Q: What does DFT-PBEsol give for ordered W5Ge0.5Si2.5 in Fmm2, orthorhombic (+2.4% strain applied along the [010] axis)?
A: The longest distance from Si to its first shell of neighbours is 2.833 Å and the mean transverse strain is -0.663 %.

Q: What does WC give for Cu2NiSn in Amm2 (-2% biaxial strain in the (001) plane)?
A: The density of states within about 0.2 eV of the Fermi level is 0.443 states/eV per atom.

Task: estimate the DFT-r2SCAN result for ordered Na0.5Li0.5AgIn2S4 in C2, monoclinic (biaxially strained by +3% in the (001) plane).
Answer: volume 25.5 Å³ per atom

Task: estimate the DFT-PBEsol result for HfSi3C4 in P3m1, trigonal.
Answer: computed band gap 0.89 eV

Task: estimate the DFT-PBEsol result for LN-type zinc tin trioxide.
Answer: energy relative to the C2/m structure -36.58 meV/atom

Q: What does DFT-PBEsol give for LiCuZr4S8 in F-43m (remark: doubtful)?
A: The density of states within about 0.4 eV of the Fermi level is 0.366 states/eV per atom.

Task: estimate the DFT-PBE result for ordered Ta0.5Nb0.5As0.5P0.5 in Imm2, orthorhombic (biaxially strained by +1% in the (100) plane) (remark: doubtful: the k-mesh, or the interpolation on it, may be too coarse).
Answer: density of states within about 0.2 eV of the Fermi level 0.152 states/eV per atom

Q: What does rigid-ion Morse (force field) give for MgZn5O6 in Cm, monoclinic (-2.4% strain applied along the [100] axis)?
A: The energy relative to the unstrained cell is 2.075 meV/atom and the uniaxial stress, positive in tension is -2.317 GPa.